First-principles data

We ran HSE06 ΔSCF on r2SCAN geometries on a Zn atom (with a share of the trapped electrons; neighbours O at 2.01, 2.04 and 2.05 Å; nearest metal Ga at 2.46 Å; 1.75 Å from the defect) at an O vacancy holding one H (charge -1; as H on metal; the missing O was bonded to 1 Ga and 3 Zn; nearest metals Ga at 1.6 Å, Zn at 1.7 Å, Zn at 2.1 Å, Zn at 2.2 Å and Zn at 3.0 Å) in gallium zinc oxide (amorphous, 1 Ga per 5 Zn) (remark: not checked against measurements; a learned potential made the glass; it may ionize in a larger cell; metals trap two of the electrons, and in HSE06 such forms are almost never as stable as charge +1; without the cell's charged background, about 0.2 eV higher per unit of positive charge) and found that its Zn 2p chemical shift in binding energy, referenced to the average of all Zn sites in the defect-free film is -0.51 eV.
We ran r2SCAN+rVV10//rev-vdW-DF2 on SiH$_{3}$Cl* → SiH$_{3}$* + Cl* on Ni/Si-terminated NiSi(111) with 2.6 preadsorbed PF$_{3}$ per nm² (1.16 nm² surface supercell) (remark: the same calculation in rev-vdW-DF2 missed its lab check on clean surfaces' barriers; the clean surface was searched harder than the layer) and found that its transition-state energy relative to that on the clean surface, both referenced to the gas phase is 0.11 eV.
When lithium incorporated on the indium sublattice ($\mathrm{Li_{In}}$) in indium mononitride (InN) (using elemental reference phases for the atomic chemical potentials) is calculated with rev-vdW-DF2 with HSE06 band edges (remark: an unsure finite-size correction; not checked against measurements), the formation energy with the Fermi level at midgap is 1.28 eV and the favored charge state for the Fermi level at the gap center is 2 e.
When the reaction Ge-Ge + H2S → Ge-SH + H-Ge of one molecule with one Ge-Ge bond in GeSe glass (at one 2.59 Å bond selected for low transition-state energy, attacked Ge coordinated by 3 Se and 1 Ge, leaving Ge by 2 Se and 2 Ge, its other bonds at 95°, 100° and 168° to the breaking bond) is calculated with r2SCAN on r2SCAN+rVV10 geometries (remark: the same calculation in r2SCAN+rVV10 missed its lab check on reaction energies; a learned potential made the glass; other bonds change too), the Δ$_{r}$E relative to the infinitely separated molecule and glass, negative if exoergic is 0.93 eV.
We ran r2SCAN+rVV10 on a surface N atom (bonded to H, and to C of the adsorbate; 2.0 Å above the adsorbate-free surface's top heavy atom) beside reacted CO (turned into CH2NO (with NH2 from the slab, on Si)) on α-cristobalite SiO$_{2}$(101) with a surface NH$_{2}$ density of 4.9 nm⁻² (adsorbed at an areal density of 0.61/nm²) (remark: one of several forms of this termination; the surface is metastable, as it has a lower form; other products may be lower) and found that its N-H bond distance is 1.02 Å and its nitrogen–carbon bond distance to the adsorbate is 1.26 Å.
We ran harmonic transition-state theory on r2SCAN+rVV10//rev-vdW-DF2 on Si$_{2}$H$_{6}$* dissociation to SiH$_{3}$SiH$_{2}$* + H* on F/Mo(321) with 10.8 F atoms/nm² (1.11 nm² surface supercell) (remark: the same calculation in rev-vdW-DF2 missed its lab check on clean surfaces' barriers; the saddle is mainly another motion than the bond's breaking) and found that its log10 of the reactive sticking coefficient at 300 °C, neglecting site blocking by the layer is 0.0.
We ran r2SCAN-D4//ωB97X-D3(BJ) on the gas-phase ligand exchange NbHF4 + BH3 → NbH2F3 + BH2F (remark: not checked against measurements) and found that its 298 K reaction enthalpy is 32.0 kJ mol⁻¹.
We ran r2SCAN meta-GGA on RuAl (CsCl prototype), Σ3 (111)[1$\bar{1}$0] symmetric tilt grain boundary, Co on Al site (1 solute atom per 0.62 nm²) (remark: not checked against measurements; the fracture surfaces are metastable) and found that its free-surface minus interface segregation energy per solute atom (Rice-Wang, negative = embrittling), with the most stable site on either fracture surface is -0.38 eV, its change in work of separation per area, solute in the most favourable surface site on either side of the fracture is -0.10 J m-2 and its E(solute at its most stable site on either fracture surface) − E(solute substituted in bulk RuAl) is -0.57 eV.
When the recoil ejection of O from the surface of Si0.5Ge0.5(100)-(2×1), with one H on each dimer atom, then modified (added O: 6.5 per nm²) (kick along the outward normal to the O atom, which has 1 O-Ge and 1 O-Si bonds to the surface and lies 1.23 Å below the highest atom, 1.22 nm² cell at 0 K) is calculated with RPBE on r2SCAN geometries (remark: not checked against measurements), the unrelaxed binding energy of O (cost of removal as a neutral atom, all atoms fixed) is 7.34 eV.
When Al on Si's site next to Sc on Si's site in 4H-SiC (P63mc) (4H polytype, charge -1, spin 1/2, on the hexagonal site of Si and the quasi-cubic site of Si, about Cs symmetry, nucleus: Sc with 4 C at 2.09 to 2.17 Å, part of the defect, 2.14 Å from the atom with the most spin) is calculated with HSE06 hybrid DFT (remark: not checked against measurements; the sign means little, as η is near 1), the e²qQ/h of ⁴⁵Sc is 13.6 MHz and the nuclear quadrupole coupling asymmetry η is 0.98.
We ran DD-RSH-CAM on potassium incorporated on the gallium sublattice ($\mathrm{K_{Ga}}$) in ordered Ga$_{0.25}$Al$_{0.75}$P (P$\bar{4}$3m, cubic) (ordered phase of the alloy) and found that its d$_{NN}$(K–P) at q = -2 is 2.80 Å and its distance of the K atom from the lattice site, charge -2 is 0.36 Å.
When a Zn atom (neighbours O at 1.96, 1.97, 2.04 and 2.05 Å; nearest metal Zn at 2.65 Å; 3.93 Å from the defect) at an O vacancy (charge +2; the missing O was bonded to 2 Ga and 1 Zn; nearest metals Ga at 3.0 Å, Zn at 3.0 Å, Ga at 3.0 Å, Ga at 3.0 Å and Ga at 3.7 Å) in amorphous Ga-Zn oxide (Ga:Zn = 1:1) is calculated with HSE06 on r2SCAN geometries (remark: such values missed their lab check; a learned potential made the glass; includes a lasting rearrangement of the glass), the ⁶⁷Zn quadrupole coupling C_Q (eQV_zz/h) is -17.8 MHz and the asymmetry parameter of the nuclear quadrupole interaction is 0.74.